DFT results

- monoclinic hafnium oxide (P2_1/c), nitrogen in an interstitial position complexed with a substitutional tin impurity at the hafnium site, charge 0, spin 1/2, about C1 symmetry, nucleus: Hf with 7 O at 2.10 to 2.26 Å and 1 N at 2.25 Å, 2.25 Å from the atom with the most spin: DD-PBE0 on HSE06 geometries Voronoi atomic spin population ρ 0.004 electrons